Simulation summary

According to ωB97X-D3(BJ), the gas-phase abstraction Rh(EtCp)(cod) + OH → Rh(cyclo[CH2CH2CHCHCH2CHCHCH])(EtCp) + H2O (cod: 1,5-cyclooctadiene) has a d(O–H) of the new bond in the second product of 0.96 Å, a Mayer bond order of the second product's new oxygen–hydrogen bond of 1.00 and an O Hirshfeld charge (product 2) of -0.33 e. According to ωB97X-D3(BJ), the reactant complex for gas-phase oxidative addition of H2O to Pt(CH3)2(CO) to give PtH(CH3)2(OH)(CO) (spin-zero state) has an O-H internuclear distance for the bond broken in going from reactants to products of 0.97 Å, a Mayer bond order of the O–H bond broken in the reaction of 0.96, a d(Pt–O) for the bond formed by the reaction of 2.28 Å, a Pt-O Mayer bond order (bond formed by the reaction) of 0.24, a d(Pt–H) for the bond formed by the reaction of 2.65 Å and a Pt-H Mayer bond order (bond formed by the reaction) of 0.00.